Computed values

gaseous ReCl2, name: rhenium dichloride / ωB97M-V//ωB97X-D3(BJ) / spin multiplicity of the ground state: 6
gaseous In(NH2) / ωB97M-V//PBE0-D3(BJ) / ground-state spin multiplicity: 1
gaseous MoCl3(NMe2)2 / ωB97M-V//PBE0-D3(BJ) / ground-state spin multiplicity: 2
gaseous PtH⁻, anion of: platinum monohydride / ωB97M-V//ωB97X-D3(BJ) / spin multiplicity of the ground state: 1